In$_{2}$NiIrMg$_{4}$ (space group P$\bar{6}$m2), point defect Cd$_\text{Mg}$ (next to 3 In, 3 Ir, 4 Mg and 1 Ni), substituted fraction x = 1/16 | HSE06 | density of states within about 0.4 eV of the Fermi energy: 0.375 states/eV per atom
Ba3LaFe2O9 (space group P-3m1), neutral Ba vacancy (9-fold site), 30-atom cell, from the pure elements | MS0 (remark: doubtful: it includes the strain energy of another functional's geometry) | E$_{form}$: 7.0 eV
Fe$_{2}$MnScC (space group P4/mmm) | HSEsol | density of states within about 0.4 eV of the Fermi energy: 0.359 states/eV per atom | electron spin polarization in an energy window around E$_{F}$: -15.73 % | highest spin magnetic moment among all atomic sites: 3.107 Bohr magnetons
MoWCr$_{2}$N$_{4}$(11$\bar{2}$0) surface (space group P$\bar{6}$m2), d$_{slab}$ = 5.6 Å | HSE06 (remark: doubtful: it includes the strain energy of another functional's geometry) | surface energy γ: 1.9 J/m^2
In$_{4}$P$_{2}$AsSb (space group Cm) | r2SCAN | lattice parameter a: 7.484 Å | b-axis length: 4.323 Å | unit-cell edge length c: 28.48 Å
PtY$_{2}$Si$_{3}$ (space group Fmmm) | HSE06 | density of states within about 0.4 eV of the Fermi energy: 0.297 states/eV per atom
ZnBa (space group Pm$\bar{3}$m) | vdW-DF-cx (remark: doubtful: it includes the strain energy of another functional's geometry) | E$_{f}$: -0.1 eV per atom
InAl$_{5}$Mn$_{2}$Ba$_{2}$ (space group I4/mmm) | PBEsol | G$_{VRH}$: 47.05 GPa | E$_{VRH}$: 115.6 GPa | maximum zone-centre phonon frequency ω$_{max}$ of the modelled cell: 411.9 cm^-1 | E$_{mix}$ (ref. BaMnAl$_{3}$ and BaMnIn$_{3}$, both Pm$\bar{3}$m): 14.21 meV atom⁻¹ | Poisson's ratio (Voigt–Reuss–Hill average): 0.229 | isotropic aggregate V$_{P}$: 5.258 km/s
Cd$_{2}$SSe (space group P$\bar{1}$), point defect P$_\text{Se}$ (site 2 of 2), substituted fraction x = 1/9 | PBEsol | lattice parameter a: 3.890 Å | b-axis length: 7.807 Å | unit-cell edge length c: 8.699 Å | average nearest-neighbor distance at the 6-coordinate dopant site: 2.690 Å | ΔV$_{atom}$/V$_{atom}$: -0.185 %
Ca3In3Sn2 (space group Cmcm), (010) surface, 11.6 Å film | HISS | calculated bandgap: 0.0 eV
Sn$_{3}$Ge$_{4}$(100) surface (space group C2/m), H-terminated 14.1 Å slab | HISS (remark: doubtful: this k-mesh is coarse for a metal) | valence band maximum below the vacuum level: 4.7 eV
CrAgCuCs$_{2}$Te$_{4}$ (space group Cm) | r2SCAN | average distance from Cu to its 6 nearest neighbors: 2.723 Å | average distance from Ag to its 6 nearest neighbors: 2.766 Å